| formula | space group | method | V/N [Å^3/atom] |
|---|---|---|---|
| Ga2PAs | #6 | SevenNet-l3i5 (machine-learned potential) | 22.1 |